Calculated properties

When a neutral Pd-on-Au antisite (Pd(Au)) (next to 4 Au and 8 Pd) in orthorhombic Pd3Au4 (Immm, orthorhombic) (35-atom host supercell, Au-rich regime) is calculated with r²SCAN+SOC (remark: doubtful: it includes the strain energy of another functional's geometry), the formation enthalpy is 0.5 eV.